DFT results

[optB88-vdW//rev-vdW-DF2] atomic O adsorbed on Ir(211) precovered with 1.6 (EtCp) per nm², 1.82 nm² cell (remark: the same calculation in rev-vdW-DF2 missed its lab check on clean surfaces; the clean surface's cell may differ in width): change in adsorption energy from the clean surface (positive if weaker) = -0.06 eV